Ir2FeSr6O12 in C2/m by r²SCAN -> cell volume per atom 14 Å³/atom
InGaAs2, Cl migration by the interstitial mechanism, ordered zinc-blende, charge -1 by RPA+ on r²SCAN's orbitals (remark: The lowest form's or the saddle's largest moves, in the smaller cell and then in HSE06, add up to over 0.8 Å, so HSE06's value is less sure; not checked against measurements) -> migration barrier in the (0 0 1) plane 0.53 eV
AgBiFe2O8 in P1 by r²SCAN -> Ag magnetic moment 0.13 Bohr magnetons
(100) RhTi5Sb2 surface in I4/mcm, top layer Ti, then Sb by r²SCAN -> E_vac − E_F 4.2 eV